DFT results

| Crystal | Symmetry | Case | Theory | Remark | Result |
|---|---|---|---|---|---|
| Rb4Zn2PbSn | No. 38 | neutral Pb-on-Zn antisite, supercell of 32 atoms | PBE0 | - | largest spin moment on one atom 0.146 μB |
| SrRuP2O8 | No. 12 | - | r²SCAN | - | largest spin moment on one atom 1.246 μB |
| Cs5Nb2S4Br9 | Immm | neutral Nb-on-Br antisite (site 1 of 3), 40-atom cell | r²SCAN | doubtful: two programs disagree under PBEsol | largest spin moment on one atom 4.539 μB |
| PbMn2Br6 | No. 12 | - | PBEsol+U+SOC | - | largest spin moment on one atom 4.605 μB; largest orbital moment on one atom, in size 0.007 μB |